With DD-r²SCAN + one-dimensional multiphonon theory with HSE06 coupling, we obtain for gold substituting for silicon in 3C-silicon carbide (net spin 2 μB at charge +1 and 3 μB at charge 0) (remark: from an extrapolated curve; such values missed their lab check badly, and real capture can be far faster) a direct multiphonon capture cross-section at 300 K (hole capture at charge 0) of 1.2e-16 cm².
Calculations on Si on Hf's site next to Si on Hf's site in monoclinic HfO2 [P21/c] (net spin 1 μB at charge -1 and 0 μB at charge -2) with r²SCAN + one-dimensional multiphonon theory with HSE06 coupling (remark: one charge is never the lowest (negative U); such values missed their lab check badly, and real capture can be far faster) yield a direct multiphonon capture cross-section at 300 K (electron capture at charge -1) of 1.3e-17 cm².